DFT results

Crystal  Space group  Case  Method  Remark  Result  lab value
PtSi₂Zr  Pmc2₁  (010) slab, 20.8 Å slab  DFT (r2SCAN)  -  work function 3.05 eV  -
Ge₃N₈SiSn₂  Pm  -  PW91  doubtful  hole mass (harmonic mean over directions) 2.979 m_e  -
bcc elemental iron  -  (111) slab, 4.1 Å slab  MEAM (force field)  -  surface energy 2.63 J/m²  Fe (δ, Im-3m): mean surface energy = 1.91 J/m² (at melting point, in argon, zero creep)
bismuth arsenide (BiAs)  C2/m  (100) slab, 10.8 Å slab  DFT (PBE)  -  density of states within about 0.2 eV of the Fermi level 0.141 states/eV per atom  -